Simulation summary

Mg–W pair (neutral atoms, isolated), lowest electronic state found, head-on collision, by centre-of-mass energy / scalar-relativistic CCSD(T) (remark: not checked against measurements) / closest-approach distance at 300 eV: 0.763 Å / closest-approach distance at 1000 eV: 0.540 Å / closest-approach distance at 3000 eV: 0.3731 Å
Br⁺ elimination from SF5Br⁺ in vacuum to yield SF5 / ωB97M-V//ωB97X-D3(BJ) (remark: not checked against measurements) / dissociation energy at 0 K: 2.57 eV
decomposition of surface-bound CH3C(O)CHC(CH2)O to surface-bound CH2C(O)CHC(CH2)O and hydrogen adatom on Ru(0001) / optB88-vdW//rev-vdW-DF2 (remark: not checked against measurements) / energy of reaction with all species adsorbed separately: -0.53 eV
gas-phase dissociative electron attachment e⁻ + SnMe(NH2) → Sn(NH2)⁻ + CH3 / ωB97M-V//ωB97X-D3(BJ) (remark: not checked against measurements) / thermodynamic threshold (T = 0 K): 1.95 eV
cluster of 4 W atoms on the bare GaN(10-10) surface, unreacted with the surface / HSE06+D3(BJ)//r²SCAN+rVV10 (remark: the same calculation in r2SCAN+rVV10 missed its lab check; rests on an intact structure that is metastable against reacting with the surface; the flat form isn't level) / energy of the heaped or upright form less the flat-lying form: 1.02 eV
H-covered Si(001)-2×1, reaction H(g) + H* → H2(g) (abstraction by a radical) at a surface Ge atom next to Ge, 2.36 nm² cell / r²SCAN+rVV10 (remark: this method missed its lab check on barriers; no saddle was found) / activation barrier from the start of the path: 0.00 eV
originally bare m-HfO2(-111) slab with 5.3 S atoms/nm² substituted on O sites, 1.31 nm² cell / r²SCAN+rVV10 / vacuum level shift relative to the unmodified surface, referenced to the electrostatic potential deep in the slab: 1.41 eV
interface of fcc Cu(111) with overlying hcp Ru(0001), listed from the bottom up, matched at 13:12 surface cells, strained by up to 1.4%, each crystal's close-packed rows turned from the last one's by 16° / DFT-r2SCAN (remark: this method missed its lab check; an idealized interface) / work of adhesion between lower copper and upper ruthenium: 3.33 J/m2
zinc-blende ZnSe, C_Se center / DFT-HSE06 / full width at half maximum of the emission band at room temperature for hole capture at charge -2: 0.35 eV
cluster of 6 Mn atoms on the bare AlN(10-10) surface, lowest flat-lying form / r²SCAN+rVV10 / shortest Mn-Mn distance in the cluster: 2.64 Å / d_min(N_surf): 1.99 Å / cluster charge by Bader (QTAIM) partitioning: 1.41 e / ms of the cluster (Hirshfeld, net): 17.7 μB / cluster–substrate binding energy excluding the relaxation of the detached cluster (positive = bound): 10.22 eV
O vacancy near an interface of the HfO2/SiO2/Si(110) stack, 1.5 Å into the amorphous HfO2 from interface 2, the first interface of SiO2 with HfO2, at a site bonded to 3 Hf / DFT-r2SCAN (remark: one site in one model; shallow levels aren't counted) / thermodynamically stable charge state with the Fermi level at the Si valence band maximum: 1 e / q at EF = E_CBM of Si: 0.00 e
alpha-Al2O3, Co_i center, in its lowest form at each charge / DD-r²SCAN (remark: not checked against measurements) / relaxation volume in charge state +3 with the Fermi level at the valence band maximum: 12.1 Å³ / relaxation volume ΔV_rel of the +3 charge state, Fermi energy at the conduction band edge: 36.2 Å³ / dΔE_f/dε for (001) in-plane biaxial strain (positive in tension), q = +3, εF = 0 at the VBM: 112 meV/% / formation energy change per unit tensile strain under [100] uniaxial stress, q = +3, EF at the valence band maximum: 39 meV/%
CoAl(110)/Pca2_1-Hf0.5Zr0.5O2(001)/CoAl(110) heterostructure under short-circuit boundary conditions, 8 cation planes thick, ordered alloy, CsCl-type CoAl strained to fit the film, abrupt single-domain model, polarization counted from cubic fluorite, polarized from bottom to top, with one O moved from the film's outermost layer into the electrode at the bottom interface, one per 79 Å², neutral cell / PBEsol with a finer k-mesh on r²SCAN+rVV10 geometries (remark: not checked against measurements; the electrode is strained by up to 6.9%; an unfinished lab check has two electrodes in the wrong order) / ΔE for O transfer (film → electrode): 3.13 eV
an isolated pair of neutral Ge and Ta atoms, lowest electronic state found / scalar-relativistic r²SCAN / HOMO energy at 1.4 Å: -3.88 eV / HOMO energy at 1.5 Å: -4.14 eV / HOMO energy at 1.6 Å: -4.51 eV / HOMO energy at 1.8 Å: -4.44 eV / HOMO energy at 2 Å: -4.49 eV / HOMO energy at 2.2 Å: -4.82 eV
InGaZnO4 in a low-density amorphous state at 5.53 g/cm³, O atom (bonded to 1 In, 1 Ga and 2 Zn; 2.90 Å from the defect) at an O vacancy holding one H (charge -1; as H on metal; the missing O was bonded to 1 Ga and 3 Zn; nearest metals Zn at 2.0 Å, Ga at 2.2 Å, Zn at 2.5 Å, Zn at 2.5 Å and Zn at 2.7 Å) / DFT-r2SCAN (remark: such values missed their lab check; a learned potential made the glass; it may ionize in a larger cell; metals trap two of the electrons, and in HSE06 such forms are almost never as stable as charge +1) / ¹⁷O quadrupole coupling constant (C_Q): -2.32 MHz / asymmetry ηQ of the quadrupole coupling tensor: 0.52
gas-phase reaction cymene → cyclo[C(CH3)CHCHC(CHCH3)CHCH] + CH3, cymene: p-cymene / CCSD(T)//PBE0-D3(BJ) / 298 K enthalpy of reaction: 319.3 kJ mol⁻¹
wurtzite-structure Al0.75Sc0.25N with 8.33% of its cation sites occupied by Ga, (0001) film at +3% biaxial strain, one quasi-random Al32Sc12Ga4N48 cell / r²SCAN+rVV10 / mean Z* of Al normal to the c axis: 2.63 e / mean Z*zz of Al (z ∥ c): 2.80 e / mean Z* of Ga normal to the c axis: 2.69 e / mean Z*zz of Ga (z ∥ c): 2.85 e / mean Z* of Sc normal to the c axis: 2.96 e / mean Z*zz of Sc (z ∥ c): 3.38 e
breaking of the silicon–oxygen bond of SiF3-OGe(OH)3, a cluster mimicking the oxide formed from SiGe, by the F⁻ ion in water, 3 further explicit waters, etchant at 1 mol/L, associative path / PBE0-D3(BJ)/SMD//B3LYP-D4 (remark: this method missed its lab check) / Δ‡G at 25 °C (greatest increase from the reactants or any preceding local minimum): 40.4 kJ mol⁻¹ / log10 k (Eyring, per bond, k in s⁻¹, 25 °C, 1 M etchant): 5.7
the aqueous cleavage of the Si-O bond of Si(OSiH3)2(OH)-OSiH3 (a cluster model of SiO2) by water (helped by HF), 3 further explicit waters, etchant at 1 mol/L, an alternative to the lowest path found, associative path / LC-ωPBE-D3(BJ)/SMD//B3LYP-D4 (remark: this method missed its lab check) / Δ‡G at 25 °C (greatest increase from the reactants or any preceding local minimum): 86.2 kJ mol⁻¹
electron-impact ion-pair formation from gas-phase HfHCl2 giving HfHCl⁺ and Cl⁻ / CCSD(T)//ωB97X-D3(BJ) (remark: not checked against measurements) / thermodynamic threshold (T = 0 K): 9.05 eV
wurtzite-structure AlN with 33.3% of its cation sites occupied by La, stress-free, one quasi-random Al32La16N48 cell / DFT (LDA) / stiffened longitudinal acoustic velocity along c: 7.05 km s⁻¹
borophosphosilicate glass (Si28B6P4O75, B:P:Si = 3:2:14), one Ne atom, at one cell's bottleneck, in a ring of 4 Si, 1 B, 2 P and 7 O atoms, centred 2.02 Å from the nearest atom of the undisturbed glass, closest contact Ne to O 2.41 Å / rev-vdW-DF2 on r²SCAN+rVV10 geometries (remark: not checked against measurements; the glass is a bond-switching model; the top is approximate, as no saddle converged) / ETS − E_gas for permeation (TS: highest point of the easiest path through the glass, gas: free-gas reference state): 0.64 eV / migration energy Em (deepest site to the peak of the lowest-barrier path across the glass): 0.74 eV
[NbCl5(H2O)]⁰(aq), octahedral, singlet / ωB97M-V/SMD//B3LYP-D4 with 12 explicit outer waters / summed IAO partial charge of the outer waters: 0.33 e
sphalerite-type Al0.67Sc0.33N with Y occupying 8.33% of the cation sublattice, stress-free, one quasi-random Al28Sc16Y4N48 cell / r²SCAN+rVV10 / ECN(Al): 4.0 / mean bond length around Al: 1.920 Å / ECN(Sc): 4.0 / mean bond length around Sc: 2.081 Å / ECN(Y): 4.0 / mean bond length around Y: 2.207 Å
V_O–2H complex near the interface of a-Al2O3 on a-InGa3Zn2O8, 5.2 Å into the amorphous Al2O3 from interface 1 / DFT-HSE06 (remark: one site in one model; a lower structure may be missing; the passivant doesn't stay bonded at the defect; not checked against measurements) / defect passivation energy, H2 molecule reference, mid-gap Fermi level of amorphous InGa3Zn2O8 (negative = energy released): -3.20 eV
an isolated pair of neutral Ag and I atoms, lowest electronic state found, spin-unrestricted / scalar-relativistic r²SCAN / spin-squared expectation value ⟨S²⟩ at 0.35 Å: 0.00 / spin-squared expectation value ⟨S²⟩ at 0.4 Å: 0.00 / spin-squared expectation value ⟨S²⟩ at 0.45 Å: 0.00 / spin-squared expectation value ⟨S²⟩ at 0.5 Å: 2.00 / spin-squared expectation value ⟨S²⟩ at 0.6 Å: 2.00 / spin-squared expectation value ⟨S²⟩ at 0.7 Å: 1.01
F/NH-terminated amorphous Si3N4 (4.3 F nm⁻², 4.3 NH nm⁻²), reaction N-H* + MoCl5 → N-MoCl4* + HCl, 1.16 nm² cell / rev-vdW-DF2//r²SCAN+rVV10 (remark: not checked against measurements; its edge-sharing tetrahedra may be unusually reactive; one patch of a glass that a learned potential made; the slab has a lower form) / reaction energy to the adsorbed products, relative to the separated reactants: -0.74 eV / E(separated products) − E(separated reactants): -0.35 eV / energy required to desorb the gaseous product: 0.39 eV
gas-phase dissociative ionization e⁻ + SbCl2(NHMe) → SbCl2 + NHMe⁺ (rearranged) + 2 e⁻ / CCSD(T)//ωB97X-D3(BJ) (remark: not checked against measurements) / thermodynamic threshold (T = 0 K): 8.66 eV
gas-phase dissociation SbEt → Sb + C2H5 / B2GP-PLYP-D3(BJ)//ωB97X-D3(BJ) (remark: not checked against measurements) / BDE(0 K): 1.88 eV
F on O's site in amorphous In-Ga-Zn oxide (In:Ga:Zn = 2:1:3) / HSE06 (relaxed in HSE06) (remark: a learned potential made the glass; not checked against measurements) / standard deviation over sites of the reaction energy for filling the O vacancy from ½F2 (charge 0 when empty, +1 when filled, Fermi level at the CBM): 0.50 eV
substitutional P at the Mo site 1.2 Å below the Si-terminated (10-11) surface of hexagonal MoSi2, P relaxes off the site / RPBE on rescaled rev-vdW-DF2 geometries (remark: the same calculation in rev-vdW-DF2 missed its lab check on pure metals; a host atom moved far off its site) / substitution energy of P for Mo (P referenced to gas-phase PH3 minus 3/2 H2, Mo to solid Mo): 1.74 eV / E_seg (vs. equivalent site 4.6 Å deep, negative when this site is preferred): -2.62 eV
clean Ta(110), ordered monolayer of the phosphonic acid C12H27O3P (R-PO(OH)2 → RPO3H* + ½ H2, R = dodecyl) / r²SCAN+rVV10 on rev-vdW-DF2 geometries (remark: this kind of calculation missed its lab check) / energetically most favorable coverage on a per-molecule basis (out of 3.72, 4.35 and 5.21): 4.35 molecules/nm²